DFT results

ScMnGe in P-62m by vdW-DF-cx (remark: doubtful: it includes the strain energy of another functional's geometry) → formation energy per atom -0.52 eV/atom
AlAuMg2Te4 in I-42m by PBEsol → hole effective mass m_h* harmonically averaged over directions 0.316 m_0, isotropic shear modulus μ (Hill approximation) 14.37 GPa, modulus of elasticity (Hill average) 38.95 GPa, second-order elastic constant C11 56.98 GPa, second-order elastic constant C12 39.64 GPa
titanium monosilicide in P4/mmm by HSE06 → density of states within about 0.2 eV of the Fermi energy 0.646 states/eV per atom
Ba2Ga2TaNbO10 in P-1, -1.2% biaxial strain in the (001) plane by r²SCAN → frequency of the lowest Γ-point optical mode (negative values denote imaginary frequencies) 70.78 cm^-1, direction-averaged optical dielectric constant 4.221, zero-frequency electronic refractive index (directional average) 2.054
TiSnS2Se2 in P-3m1, on the lattice of TiPtS2Se2 by HSE06+D3(BJ) (remark: doubtful: the gap is so narrow that the bands may be crossed or inverted) → calculated E_g (direct) 0.496 eV
KRbCs2Cl2F2 in P2/m by PBEsol+D3(BJ) (remark: doubtful) → hole effective mass m_h* harmonically averaged over directions 3.735 m_0
NiCo2W in I4/mmm by vdW-DF2 → frequency of the lowest Γ-point optical mode (negative values denote imaginary frequencies) 138.6 cm^-1
GaPt2CdBa in I-4m2 by PBEsol (remark: doubtful: it relaxed to a cell whose proportions differ from the given one's by over 8%; without LO-TO splitting) → ω_max(Γ) 165 cm^-1
Sr3CaN2F2 in R-3m by optB88-vdW → calculated E_g (direct) 1.385 eV
Mg3BeTe4 in P-43m by r2SCAN+D3(BJ)-ATM → direction-averaged optical dielectric constant 5.445, zero-frequency electronic refractive index (directional average) 2.333, signed birefringence (n_ε − n_ω) 0.000
Au2RbCs3P2 in Pm, +3% (001) biaxial strain by PBEsol → calculated bandgap 0.77 eV
SnTaV2 in Cmcm by AM05 (remark: doubtful: it includes the strain energy of another functional's geometry) → formation energy per atom -0.12 eV/atom
SnMoW in I4/mmm, external pressure of 3 GPa by PBEsol (remark: without LO-TO splitting) → ω_max(Γ) 260 cm^-1
La4P3Se in I4/mmm, at the lattice parameters of Y4P3Se by r²SCAN → density of states within about 0.2 eV of the Fermi energy 0.223 states/eV per atom
Ag4Sc3Y in P4/mmm by r²SCAN → density of states within about 0.2 eV of the Fermi energy 0.678 states/eV per atom
B3NP2 in Imm2, +2.4% strain applied along the [001] axis by r²SCAN → cell volume per atom 9.8 Å3/atom
Zn4CuAg in P4/mmm by PBEsol → density of states within about 0.2 eV of the Fermi energy 0.328 states/eV per atom
In2AlGaN3Sb in Cm by HSE06 (remark: doubtful) → density of states within about 0.2 eV of the Fermi energy 0.161 states/eV per atom
ZnMo2Ti3 in Cmmm by PBEsol → cell volume per atom 15.2 Å3/atom
In4BSb5 in R3m by r²SCAN → cell volume per atom 31.9 Å3/atom
Cd3ZnS2Te2 in Cm by r²SCAN (remark: doubtful) → hole effective mass m_h* harmonically averaged over directions 0.269 m_0
InAuSb2 in P4/mmm by N12 → formation energy per atom 0.05 eV/atom
Ni3Se4O2 in R3 by rVV10 → cell volume per atom 17.4 Å3/atom
Al2AgCuNi4 in Cmmm by HSE06 → density of states within about 0.4 eV of the Fermi energy 0.257 states/eV per atom, isotropic shear modulus μ (Hill approximation) 63.63 GPa, modulus of elasticity (Hill average) 169.2 GPa, highest zone-center phonon frequency of the computed cell 317.0 cm^-1, ΔH_mix relative to Ni2CuAl (I4/mmm) and Ni2AgAl (I4/mmm) 9.582 meV per atom, Poisson's ratio ν_H in the Hill approximation 0.329